First-principles data

RPBE on r2SCAN geometries run on ordered In0.5Ga0.5As, recoil event initiated on the arsenic sublattice, CuAu-ordered zinc blende structure, bonded to 2 Ga and 2 In, 144-atom cell at 0 K, kicked about 3° off [1-11], 5° from pointing at a bonded neighbour, on a line that passes 0.2 Å from the Ga atom 2.5 Å ahead, one trajectory after a recoil of 9.95 eV (remark: not checked against measurements) finished: stored energy E_stored of the displacement damage after structural relaxation = 3.88 eV
rev-vdW-DF2 run on adsorbate-free Re(0001) surface, ordered monolayer of the thiol C4H10S (R-SH → RS* + ½ H2, R = butyl), 4.36 molecules per nm², 2 per cell (remark: not checked against measurements) finished: reaction energy per molecule relative to the uncoated surface and gas-phase molecules (negative = favorable) = -2.30 eV, ΔE_rxn per unit area (vs uncoated surface + gas, negative if exothermic) = -10.0 eV/nm², work function of the bare surface = 5.28 eV
ωB97M-V//ωB97X-D3(BJ) run on gaseous Ru(CO)4(py), name: tetracarbonyl(pyridine)ruthenium finished: C 2p weight in the excess-electron MO of the fragmented anion = 43 %, O 2p weight in the excess-electron MO of the fragmented anion = 19 %, Ru 4d weight in the excess-electron MO of the fragmented anion = 19 %, C 2s weight in the excess-electron MO of the fragmented anion = 9 %, portion of the attached electron's MO in the fragmented anion not spanned by the occupied free-atom shells = 8 %, r.m.s. radius of the captured electron's orbital in the anion after dissociation = 2.1 Å
rev-vdW-DF2 run on Al-terminated D0₂₃-ZrAl3(110) with adsorbed Al(N(CH3)2)F2 finished: shortest bond from adsorbate Al to surface Al = 2.84 Å, nearest surface Zr distance from adsorbate Al = 2.90 Å, nearest surface Al distance from adsorbate N = 2.01 Å, nearest surface Al distance from adsorbate F = 1.90 Å, Al–N bond distance in the adsorbate = 1.97 Å, C–N bond distance in the adsorbate = 1.48 Å
r2SCAN+rVV10 run on wurtzite-structure ZnO with 16.7% of its cation sites occupied by Co, stress-free, one quasi-random Zn40Co8O48 cell finished: mean Bader charge on Zn atoms = 1.29 e, mean Bader charge on Co atoms = 1.28 e, mean Bader charge on O atoms = -1.29 e
hybrid DFT (HSE06) run on (0001) Al0.25Ga0.75N capped with Al2O3, N atom (bonded to 2 Al at 1.89 to 1.90 Å and 2 Ga at 1.96 to 1.97 Å; 3.2 Å from the defect's centre; 4.1 Å into the Al0.25Ga0.75N from the interface at the Ga face (0001) of Al0.25Ga0.75N) at an N vacancy (charge 0; spin moment 1 μB; 4.0 Å into the Al0.25Ga0.75N from the interface at the Ga face (0001) of Al0.25Ga0.75N) in a stack (remark: one small model of the interface; the glass has partly ordered) finished: ground-state intrinsic atomic orbital (IAO) charge on the nitrogen atom = -0.95 e
DFT (r2SCAN) run on In-Ga-Zn oxide (amorphous, 2:1:2 metal atomic ratio), O atom (bonded to 2 In and 2 Zn; 2.80 Å from the defect) at an O vacancy with one H 3.5 Å away (charge -1; as H on metal; the missing O was bonded to 2 In and 1 Zn; the metals nearest to the vacant site are In at 1.6 Å, Zn at 1.7 Å, Zn at 1.8 Å, In at 3.6 Å and Zn at 4.0 Å) (remark: not checked against measurements; a learned potential made the glass; metals trap two of the electrons, and in HSE06 such forms are almost never as stable as charge +1; without the cell's charged background, about 0.2 eV higher per unit of positive charge; with the core hole its sign may differ) finished: initial-state chemical shift of the O 1s binding energy from its mean in the defect-free film = -0.10 eV, initial-state O 1s core-level binding energy shift relative to the same atom in the defect-free structure = 0.06 eV
RPBE//rev-vdW-DF2 run on MoO2Cl2* on Mo3Si(110) (Si-terminated) with 14.8 H per nm² pre-adsorbed, 1.35 nm² cell (remark: the same calculation in rev-vdW-DF2 missed its lab check on clean surfaces; the layer rearranges into a higher form than its reference, and a lower one may exist; an adsorbed state may be short-lived) finished: adsorption energy E_ads (negative = bound) = -0.47 eV
DFT (r2SCAN) run on α-quartz SiO2 (space group P3221), F on O's site next to a vacancy of O, net spin 0 μB at charge +3 and 1 μB at charge +2, in a metastable form at charge +3 (remark: one charge is never the lowest (negative U); the pair isn't bound at some charges; an unsure charge correction; one vibration describes it poorly; from an extrapolated curve; such values missed their lab check) finished: Huang–Rhys factor on the q = +3 potential energy surface, starting from the q = +2 structure = 65
hybrid DFT (HSE06) run on HfZrO4 (space group Pc), W on Hf's site next to interstitial H, polar orthorhombic phase, Hf and Zr in alternate (001) planes, charge -2, spin 1/2, about C1 symmetry, nucleus: O with 1 Hf at 2.04 Å, 1 W at 2.06 Å, 1 Zr at 2.06 Å and 1 H at 2.20 Å, 2.06 Å from the atom with the most spin finished: isotropic hyperfine interaction with the oxygen-17 nucleus = 1.76 MHz, ¹⁷O dipolar hyperfine coupling T (A∥ = a_iso + 2T) = -5.82 MHz, ¹⁷O NQCC = -2.91 MHz, asymmetry parameter η = 0.66, Voronoi spin population of the atom = 0.042 electrons, atomic p spin population ρp (PAW sphere) = 0.014 electrons
HSE06 on r2SCAN geometries run on amorphous InZnO_x (In/Zn = 1/5), O atom (bonded to 1 In and 3 Zn; 3.74 Å from the defect) at an O vacancy (charge +2; the missing O was bonded to 4 Zn; nearest metals Zn at 1.9 Å, Zn at 1.9 Å, Zn at 2.1 Å, Zn at 2.3 Å and Zn at 3.4 Å) (remark: such values missed their lab check; a learned potential made the glass; includes a lasting rearrangement of the glass) finished: ¹⁷O C_Q = 1.46 MHz
r2SCAN+rVV10//rev-vdW-DF2 run on reaction Ti(CH3)2Cp2* → Ti(CH2)(CH3)Cp2* + H* on Si-terminated C54-TiSi2(111) precovered with 3.9 N(CH3)2 per nm², 1.82 nm² cell (remark: the same calculation in rev-vdW-DF2 missed its lab check on clean surfaces' barriers; the barrier may be too high, as the path starts above the reactants' lowest state; the layer rearranges into a higher form than its reference, and a lower one may exist; the search may have missed a lower arrangement of the layer; only an estimate, as no saddle converged) finished: energy barrier for the surface reaction from the adsorbed initial state = 2.14 eV, transition-state energy referenced to the vapor-phase reactant = 1.53 eV, TS energy shift, covered minus clean surface, gas-referenced = 1.76 eV
hybrid DFT (HSE06) run on wurtzite AlN (space group P63mc), Hf_Al, charge -1, spin 1, about Cs symmetry, nucleus: Al with 4 N at 1.87 to 1.90 Å, 3.07 Å from the atom with the most spin (remark: the ground state is unsure; the isotropic part lacks core polarization) finished: a_iso(²⁷Al) = 15.2 MHz, ²⁷Al dipolar hyperfine coupling b (A∥ = a_iso + 2b) = -0.24 MHz
ωB97M-V//r2SCAN+rVV10 run on fluorinated w-ZnO(10-10) (11.9 F/nm²), ligand transfer F* + HfCl4 → Cl* + HfFCl3, which hands Cl to a top Zn atom (originally bonded to 4 F and 1 O), 1.34 nm² cell (remark: r2SCAN+rVV10 missed its lab check on barriers; a higher saddle may lie on the way; the saddle may be that of another motion; the surface is metastable, as it has a lower form) finished: activation barrier relative to the adsorbed state = 0.50 eV, energy of the transition state relative to the isolated reactants = -1.61 eV, reverse activation barrier relative to the adsorbed products = 0.72 eV
PBEsol ΔSCF on r2SCAN+rVV10 geometries run on bare non-crystalline Al2O3, Cl atom (in ClH2Si; bonded to Si) of reacted SiH2Cl2 (split into ClH2Si (on O) and Cl (on Al)), coverage 0.90 per nm² (remark: its lab check passed, but had no case like this; one small patch, and a learned potential made the glass; other products may be lower) finished: EB(Cl 2p3/2) (adsorbate-free surface E_vac = 0, calibrated to one experimental line) = 205.91 eV
DFT (r2SCAN) run on bixbyite In2O3 (space group Ia-3), Te on O's site, net spin 0 μB at charge +6 and 1 μB at charge +5, in a metastable form at charge +6 (remark: it has rearranged away from the named sites; a lower state was found; one charge is never the lowest (negative U); an unsure charge correction) finished: mass-weighted atomic displacement between the relaxed +6 and +5 charge states = 7.09 amu^½ Å, maximum ionic displacement between the +6 and +5 charge states = 0.60 Å
r2SCAN with HSE06 band edges run on monoclinic ZrO2 (space group P21/c), La_Zr (remark: less sure for a partly filled d or f shell; the host's gap may be too narrow; this method missed its lab check) finished: (-/+) transition level above the valence band = 0.97 eV, (-/+) transition level below the conduction band = 4.24 eV
LDA on r2SCAN+rVV10 geometries run on short-circuited W(110)/HfO2(001)/W(110) capacitor with a polar Pca2_1 film, 8 cation planes thick, bcc W strained to fit the film, abrupt single-domain model, polarization counted from cubic fluorite, with 1/2 H added for each outermost cation at its top interface, polarized away from the top interface (remark: not checked against measurements; includes any change in the interface's reconstruction) finished: energy of hydrogenating the interface from its stoichiometric state, referenced to H2 at 0 K, uncorrected = -0.67 eV per H added
HISS + transition-state theory with r2SCAN prefactors run on H_i in amorphous InGaZnO4 generated with a cooling rate of 270 K/ps, mean over samples (remark: a learned potential made the glass; the activation energy is too high, to judge by measurements) finished: log10 of the defect diffusion coefficient in cm²/s at 100 °C, with the Fermi level at the CBM and trapping at charge -1 = -21.0
r2SCAN molecular dynamics run on rearranged form of amorphous HfO2 with F, then modified (O replaced by 2 F: 3.3 per nm²), recoil ejection of HfF from the surface, kick along the outward normal to the group HfF as a whole, which has 6 Hf-F bonds to the surface and whose Hf lies 1.82 Å below the highest atom, 1.19 nm² cell at 0 K, one trajectory after a recoil of 15.9 eV, the departing fragment being the kicked atoms with any ligands that hung on them, less any that have broken away (remark: may be off, as the trajectory didn't conserve energy well; a learned potential made the glass) finished: rise of the departing fragment at a time of 14.51 fs = 0.56 Å, rise of the departing fragment at a time of 26.91 fs = 1.00 Å, rise of the departing fragment at a time of 43.34 fs = 1.50 Å, rise of the departing fragment at a time of 65.4 fs = 2.03 Å, rise of the departing fragment at a time of 89.78 fs = 2.53 Å, rise of the departing fragment at a time of 115.8 fs = 3.02 Å
optB88-vdW//rev-vdW-DF2 run on adsorbed Ru(acac)2(CO)2 → adsorbed Ru(acac)(CO)2 + adsorbed acac on Ru(0001) pre-covered by NH at 3.8 nm⁻², 1.59 nm² cell, acac: acetylacetonate (remark: the same calculation in rev-vdW-DF2 missed its lab check on clean surfaces' barriers; any barrier to entering the layer is left out; DFT didn't follow the whole path) finished: transition-state energy referenced to the vapor-phase reactant = -1.52 eV
r2SCAN on r2SCAN+rVV10 geometries run on bare CoSi2(111), ending in a Si-Co-Si trilayer, surface Si atom (bonded to 3 Co and 3 Si, and to Cl and Mo of the adsorbate; 0.2 Å below the adsorbate-free surface's top heavy atom) beside intact adsorbed MoCl5, coverage 0.91 per nm² (remark: at best metastable, as a reacted form is lower) finished: initial-state Bader charge of Si (no core hole) = 0.68 e, Bader atomic charge q(Si) in the core-hole final state, hole charge counted = -0.37 e
transition-state theory with Eckart tunneling on PBE0-D3(BJ)//ωB97X-D3(BJ) run on gas-phase Rh(hfac)(CO)2 + Si2H6 oxidative addition yielding Rh(SiH3)2(hfac)(CO)2, hfac: hexafluoroacetylacetonate (remark: the same calculation in ωB97M-V missed its lab check on rates; may be far slower at low pressure) finished: log10 rate constant (cm3 molecule-1 s-1, 100 °C, high-P limit) = -24.4, log10 rate constant (cm3 molecule-1 s-1, 200 °C, high-P limit) = -22.4, log10 rate constant (cm3 molecule-1 s-1, 300 °C, high-P limit) = -21.0, log10 rate constant (cm3 molecule-1 s-1, 400 °C, high-P limit) = -20.1
HSE06 on r2SCAN geometries run on In-Ga-Zn oxide (amorphous, 1:3:2 metal atomic ratio), In atom (bonded to 6 O; 3.99 Å from the defect) at interstitial H (charge -1; as H on metal; nearest metals Zn at 1.7 Å, Zn at 1.7 Å, Ga at 2.6 Å, Ga at 3.0 Å and Zn at 3.6 Å) (remark: such values missed their lab check, which had only other elements; a learned potential made the glass; usually not the lowest form at this charge; the sign means little, as η is near 1) finished: indium-115 quadrupolar coupling C_Q = -73 MHz
optB88-vdW//rev-vdW-DF2 run on the reaction SiH3CH3* → CH3* + SiH3* on Si-terminated hexagonal MoSi2(10-11) (remark: not checked against measurements) finished: reaction energy relative to isolated adsorbed species, without coadsorbate interactions = -0.57 eV
hybrid DFT (HSE06) run on near-interface V_O plus Cl for SiO2 on Si(001) (interface model 2), 0.8 Å into the Si from interface 1 (remark: one site in one model; the passivant doesn't stay bonded at the defect; not checked against measurements) finished: binding energy Eb with respect to a free Cl atom (EF at the Si CBM, Eb > 0 if bound) = 2.10 eV
RPBE//r2SCAN+rVV10 run on H-passivated InN(0001) (2×2) surface with N adatoms, reaction NH2(g) + H* → NH3(g) (abstraction by a radical) at a surface N adatom, 1.30 nm² cell (remark: r2SCAN+rVV10 missed its lab check on barriers; the surface has already gained unpaired spins) finished: activation barrier relative to the adsorbed state = 0.41 eV, ΔE‡_overall, largest rise from any state to a subsequent one, desorption step included = 0.63 eV
ωB97M-V//ωB97X-D3(BJ) run on gas-phase dissociation MgCp(SiH3)⁻ → Mg(SiH3)⁻ + Cp (remark: not checked against measurements) finished: energy of dissociation at 0 K = 2.48 eV
rev-vdW-DF2 run on the reaction Al(CH3CH(CH2)CH3)(dmap)* → Al(CH3CH(CH2)CH3)* + dmap* on Al-terminated NiAl(100), dmap: 1-dimethylamino-2-propoxide (remark: this method missed its lab check; DFT didn't follow the whole path) finished: energy barrier for the surface reaction from the adsorbed initial state = 0.77 eV
optB88-vdW//rev-vdW-DF2 run on Ni(CO)4 adsorbed on the mixed nickel/silicon-terminated (111) face of NiSi already covered with 3.5 CH3 species per square nanometer, 1.16 nm² cell (remark: the same calculation in rev-vdW-DF2 missed its lab check on clean surfaces; an adsorbed state may be short-lived; it binds differently on the clean surface) finished: change in E_ads with respect to the pristine surface (positive = less strongly bound) = 0.55 eV
LAK on r2SCAN geometries run on amorphous In-Ga oxide (In:Ga = 3:1), In atom (bonded to 5 O; 2.82 Å from the defect) at interstitial H (charge -1; as H on metal; nearest metals In at 1.8 Å, In at 2.1 Å, In at 2.3 Å, In at 2.8 Å and In at 3.5 Å) (remark: such values missed their lab check, which had only other elements; a learned potential made the glass; usually not the lowest form at this charge) finished: indium-115 quadrupolar coupling C_Q = -162 MHz
HISS run on diamond cubic Si, Mn_i-B_Si associate, net spin 5 μB at charge +1 and 4 μB at charge 0 (remark: such values missed their lab check) finished: Franck–Condon shift dFC in charge state +1, from the geometry of charge state 0 = 0.10 eV, Huang–Rhys factor on the q = +1 potential energy surface, starting from the q = 0 structure = 3.3, 1D effective phonon energy ħΩ, charge +1, +1/0 CCD = 30 meV, Franck–Condon shift dFC in charge state 0, from the geometry of charge state +1 = 0.09 eV, Huang–Rhys factor on the q = 0 potential energy surface, starting from the q = +1 structure = 3.0, 1D effective phonon energy ħΩ, charge 0, +1/0 CCD = 30 meV